formula  system  method  remark  highest zone-center phonon [cm⁻¹]
BiSbS3  sheet  PBE  without LO-TO splitting  268